formula, symmetry, system, functional, remark, surface energy [J/m2]
orthorhombic barium triselenide, "Cmcm, No. 63", "(001) surface, 11.7 Å film", PET-OMAD-S (machine-learned potential), -, 0.2
tetragonal AgGa₂Sc₂, "P4/mbm, No. 127", "(100) surface, 10.1 Å film", vdW-DF3-opt2, doubtful: it includes the strain energy of another functional's geometry, 1.6
half-Heusler AsHfRh, -, "(110) surface, 6.4 Å film", PET-MAD-S 1.6 (machine-learned potential), -, 1.9
orthorhombic Ga₂NiSc, "Cmcm, No. 63", "(010) surface, 14.2 Å film", PET-OMat-S (machine-learned potential), -, 1.1
tetragonal HfSiTa, "P4/nmm, No. 129", "(100) surface, 9.5 Å film", HSE06, doubtful: it includes the strain energy of another functional's geometry, 2.7
hexagonal Al₆Ge₂Rh, "P-62m, No. 189", "(10-10) surface, 17.5 Å film", r2SCAN+SOC, -, 0.7
monoclinic O₈Sn₃Sr₂, "C2/m, No. 12", "(110) surface, 11.1 Å film", rigid-ion Morse (force field), -, 1.2
orthorhombic AlAuCaSr, "Amm2, No. 38", "(010) surface, 6.5 Å film", MACE-MPA-0 (machine-learned potential), -, 0.6
orthorhombic Pt₄Ti, "Imma, No. 74", "(001) surface, 14.0 Å film", vdW-DF-cx, doubtful: it includes the strain energy of another functional's geometry, 2.4
monoclinic Au₂La₈Pt, "C2/m, No. 12", "(110) surface, 15.0 Å film", PBEsol, -, 0.9
orthorhombic NiPd₂Te₂, "Ibam, No. 72", "(010) surface, 22.5 Å film", HISS, doubtful: it includes the strain energy of another functional's geometry, 0.2
Ca2Cu3O5, Cmmm, "(100) surface, 7.7 Å film", HISS, doubtful: it includes the strain energy of another functional's geometry, 1.0